Simulation summary

CH3NHC adsorbed on Rh(111) by rev-vdW-DF2 => shortest adsorbate-to-substrate C–Rh bond distance 1.97 Å, longest carbon-nitrogen bond length in the adsorbate 1.46 Å, d(N–H) in the adsorbate 1.02 Å, d(C–H) in the adsorbate 1.10 Å